Computed values

We ran DFT-HSE06 on N_Ga in wurtzite GaN (No. 186) (charge +3, spin 1/2, about Cs symmetry, nucleus: Ga with 4 N at 1.94 to 1.96 Å, 3.49 Å from the atom with the most spin) (remark: the isotropic part lacks core polarization) and found that its isotropic ⁶⁹Ga hyperfine coupling a is -8.51 MHz and its axial ⁶⁹Ga hyperfine coupling b (A∥ = a + 2b) is 0.49 MHz.